Computed values

Within r²SCAN+rVV10, the (102) surface of C12H6Li2O4 (space group P2_1/c, no. 14) (2 H termination above O) is found to have a γ_surf of 0.19 J/m2.
The (101) surface of Zr2Ni2InSb (space group I-42d) (ending in half a plane of Ni over ZrSb) was studied in r2SCAN, where its γ_surf equals 1.95 J/m2.
The (100) surface of BaPdIn2 (space group Cmcm) (ending in BaPdIn2 over BaPdIn2) was studied in r2SCAN, where its γ_surf equals 0.86 J/m2.
The (110) surface of cubic FeGe (Ge termination above Ge and Fe) was studied in r2SCAN, where its γ_surf equals 1.12 J/m2.
The (10-10) surface of YAgSn (space group P6_3mc, no. 186) (AgSn termination above 2 Y) was studied in r2SCAN, where its γ_surf equals 1.37 J/m2.
Within r2SCAN, the (0001) surface of LaMgPd2Ge2 (space group P-3m1, no. 164) (half a layer of La termination above Ge) is found to have a γ_surf of 1.38 J/m2.
Within r2SCAN, the (10-2) surface of CaP7 (space group P2_1/c, no. 14) (CaP termination above 2 P) is found to have a γ_surf of 0.35 J/m2.
Within r2SCAN, the (10-14) surface of CaTi4(PO4)6 (space group R-3) (ending in O over Ti2O3, O and PO) is found to have a γ_surf of 0.95 J/m2.